Computed values

When the reaction O-H* + Ru(dmbd)(CO)3 → O-Ru(CO)3(dmbd·H)* (Ru(dmbd)(CO)3 = tricarbonyl(2,3-dimethylbutadiene)ruthenium) at a full inhibitor layer of trimethoxy(propyl)silane (bound by Si(nPr)(OMe)3 + H* → SiC5H13O2* + CH4O; 2.8 per nm²) on amorphous SiO2 with 4.1 OH per 100 Å² of surface (surface cell area 1.45 nm²) is calculated with HSE06-D3(BJ)//r2SCAN+rVV10 (remark: not checked against measurements; from a constrained structure, not a true saddle; one patch of a glass that a learned potential made; the slab has a lower form), the transition-state energy referenced to the reactants at infinite separation is 5.00 eV and the activation energy Ea referenced to the adsorbed state is 5.61 eV.